{"compound": "β-hafnium nitride bromide", "method": "r2SCAN+D3(BJ)", "remark": "without LO-TO splitting", "maximum zone-center phonon frequency (no LO-TO splitting) [cm⁻¹]": 616}
{"compound": "trigonal ordered HgS0.5Te0.5", "space_group": "P3m1", "method": "GGA-PBEsol", "remark": "without LO-TO splitting", "maximum zone-center phonon frequency (no LO-TO splitting) [cm⁻¹]": 258}
{"compound": "AlPS2TeSe", "space_group": "P1", "method": "GGA-PBEsol", "remark": "without LO-TO splitting", "maximum zone-center phonon frequency (no LO-TO splitting) [cm⁻¹]": 501}
{"compound": "orthorhombic niobium disilicide", "space_group": "Cmcm", "system": "+1.2% biaxial strain parallel to (001)", "method": "HSE06 hybrid DFT", "remark": "without LO-TO splitting", "maximum zone-center phonon frequency (no LO-TO splitting) [cm⁻¹]": 437}
{"compound": "tetragonal AlNb2W3", "space_group": "P4/mmm", "method": "GGA-PBEsol", "remark": "without LO-TO splitting", "maximum zone-center phonon frequency (no LO-TO splitting) [cm⁻¹]": 343}
{"compound": "monoclinic In10PN", "space_group": "P2/m", "system": "lattice parameters set to Y10PN values", "method": "GGA-PBEsol", "remark": "without LO-TO splitting", "maximum zone-center phonon frequency (no LO-TO splitting) [cm⁻¹]": 308}
{"compound": "Cu3AsS4", "space_group": "I-42m", "method": "r2SCAN meta-GGA", "remark": "without LO-TO splitting", "maximum zone-center phonon frequency (no LO-TO splitting) [cm⁻¹]": 331}
{"compound": "tetragonal RuPdNi2", "space_group": "P4/mmm", "method": "HISS", "remark": "doubtful: a missing or small moment may come from starting with too little spin, or none; without LO-TO splitting", "maximum zone-center phonon frequency (no LO-TO splitting) [cm⁻¹]": 264}
{"compound": "tetragonal zirconium monotelluride", "space_group": "P4/nmm", "system": "+1.2% biaxial strain parallel to (001)", "method": "optB88-vdW", "remark": "without LO-TO splitting", "maximum zone-center phonon frequency (no LO-TO splitting) [cm⁻¹]": 191}
{"compound": "monoclinic Pb6SSe5", "space_group": "C2/m", "system": "-0.5% biaxial strain parallel to (100)", "method": "GFN1-xTB (tight binding)", "remark": "without LO-TO splitting", "maximum zone-center phonon frequency (no LO-TO splitting) [cm⁻¹]": 236}
{"compound": "orthorhombic SrAg2GaGe", "space_group": "Imm2", "method": "PET-OMat-S (machine-learned potential)", "remark": "without LO-TO splitting", "maximum zone-center phonon frequency (no LO-TO splitting) [cm⁻¹]": 179}
{"compound": "MgInGa4S8", "space_group": "F-43m", "system": "-3% uniaxial strain along [111]", "method": "CHGNet 0.3.0 (machine-learned potential)", "remark": "without LO-TO splitting", "maximum zone-center phonon frequency (no LO-TO splitting) [cm⁻¹]": 319}
{"compound": "orthorhombic Cu2GeSe2Te", "space_group": "Imm2", "method": "PET-MAD-S 1.6 (machine-learned potential)", "remark": "without LO-TO splitting", "maximum zone-center phonon frequency (no LO-TO splitting) [cm⁻¹]": 254}
{"compound": "ScAlF6", "space_group": "Fm-3m", "method": "r2SCAN meta-GGA", "remark": "without LO-TO splitting", "maximum zone-center phonon frequency (no LO-TO splitting) [cm⁻¹]": 686}
{"compound": "dehydroxylated pyrophyllite (Al2Si4O11)", "system": "uniaxial [010] strain of +1.5%, laterally clamped", "method": "r2SCAN+D3(BJ)", "remark": "without LO-TO splitting", "maximum zone-center phonon frequency (no LO-TO splitting) [cm⁻¹]": 1128}
{"compound": "trigonal CsKSbF6", "space_group": "P3m1", "method": "r2SCAN meta-GGA", "remark": "without LO-TO splitting", "maximum zone-center phonon frequency (no LO-TO splitting) [cm⁻¹]": 506}
{"compound": "trigonal SrLaAg2Ga2", "space_group": "P-3m1", "method": "r2SCAN meta-GGA", "remark": "without LO-TO splitting", "maximum zone-center phonon frequency (no LO-TO splitting) [cm⁻¹]": 157}
{"compound": "tetragonal La4Fe2Zn2BC", "space_group": "I4/mmm", "method": "MACE-MPA-0 (machine-learned potential)", "remark": "without LO-TO splitting", "maximum zone-center phonon frequency (no LO-TO splitting) [cm⁻¹]": 721}
{"compound": "Ta2AlC MAX phase", "space_group": "P63/mmc", "system": "-1.2% biaxial strain in the (10-10) plane", "method": "PET-OMAD-S (machine-learned potential)", "remark": "without LO-TO splitting", "maximum zone-center phonon frequency (no LO-TO splitting) [cm⁻¹]": 709}
{"compound": "hexagonal Nb4InC2O", "space_group": "P-6m2", "method": "GGA-PBEsol", "remark": "without LO-TO splitting", "maximum zone-center phonon frequency (no LO-TO splitting) [cm⁻¹]": 708}
{"compound": "cubic HfPd2Sn", "space_group": "Fm-3m", "system": "lattice parameters set to LiPd2Sn values", "method": "r2SCAN meta-GGA", "remark": "without LO-TO splitting", "maximum zone-center phonon frequency (no LO-TO splitting) [cm⁻¹]": 190}
{"compound": "orthorhombic CsLi2As", "space_group": "Pmmn", "method": "GGA-PBEsol", "remark": "without LO-TO splitting", "maximum zone-center phonon frequency (no LO-TO splitting) [cm⁻¹]": 445}
{"compound": "Ce2O2S", "space_group": "P-3m1", "system": "on the lattice of Sm2O2S", "method": "MACE-MPA-0 (machine-learned potential)", "remark": "without LO-TO splitting", "maximum zone-center phonon frequency (no LO-TO splitting) [cm⁻¹]": 341}
{"compound": "cubic TaIrSi", "space_group": "F-43m", "system": "under uniaxial strain of -1.5% in the [111] direction", "method": "PET-MAD-S 1.6 (machine-learned potential)", "remark": "without LO-TO splitting", "maximum zone-center phonon frequency (no LO-TO splitting) [cm⁻¹]": 314}